Simulation summary

Task: estimate the PBE result for zinc-blende GaSb (110) [F-43m] (thickness t = 13.2 Å).
Answer: mean nearest-neighbour distance 2.679 Å, slab thickness between the outermost nuclei 11.53 Å and minimum nearest-neighbour distance 2.662 Å

Task: estimate the PBE+D3(BJ) result for a sheet of HfZr2Se6 [P-31m] (1 layer).
Answer: mean nearest-neighbour distance 2.677 Å, thickness between the outermost atoms 3.183 Å and unit-cell edge length a 6.483 Å

Q: What does r²SCAN give for the (010) surface of RuNiSi2 [Pmn21] (16.4 Å film)?
A: The mean nearest-neighbour distance is 2.324 Å, the slab thickness between the outermost nuclei is 15.16 Å and the minimum nearest-neighbour distance is 2.261 Å.

Q: What does PBEsol give for tetragonal NiCoHfSi2 (100) [I-4m2] (thickness t = 7.4 Å)?
A: The mean nearest-neighbour distance is 2.298 Å, the slab thickness between the outermost nuclei is 5.948 Å and the minimum nearest-neighbour distance is 2.179 Å.

Q: What does r²SCAN give for the (010) surface of WMoSi4 [Cmmm] (11.7 Å film)?
A: The mean nearest-neighbour distance is 2.541 Å, the slab thickness between the outermost nuclei is 10.20 Å and the minimum nearest-neighbour distance is 2.492 Å.

Task: estimate the PBEsol result for orthorhombic NiCoSi4 (100) [Pmmn] (thickness t = 5.7 Å).
Answer: mean nearest-neighbour distance 2.293 Å, slab thickness between the outermost nuclei 3.857 Å and minimum nearest-neighbour distance 2.277 Å

Q: What does PBE give for zinc-blende ZnSe (110) (thickness t = 4.1 Å)?
A: The mean nearest-neighbour distance is 2.396 Å, the slab thickness between the outermost nuclei is 2.398 Å and the minimum nearest-neighbour distance is 2.396 Å.

Task: estimate the r²SCAN result for hexagonal Hg3Li (0001) [P6_3/mmc] (thickness t = 4.8 Å) (remark: doubtful).
Answer: mean nearest-neighbour distance 3.088 Å and minimum nearest-neighbour distance 3.088 Å